DFT results

| compound | case | theory | remark | result |
|---|---|---|---|---|
| sapphire (Al₂O₃) | Hᵢ–C_Al complex, charge -1, spin 1/2, about C1 symmetry, nucleus: Al with 6 O at 1.83 to 2.02 Å, 2.94 Å from the atom with the most spin | DD-PBE0 on HSE06 geometries | this charge is never the stable one; the isotropic part lacks core polarization | isotropic ²⁷Al HFCC 7.22 MHz; ²⁷Al anisotropic hyperfine constant b (A∥ = a + 2b) 1.04 MHz |
| decomposition of adsorbed CNH₂ to adsorbed NH₂ and adsorbed atomic carbon on Al/Rh-terminated RhAl(110) | - | rev-vdW-DF2 | this method missed its lab check | activation energy (E_a) relative to the adsorbed reactant state 1.66 eV |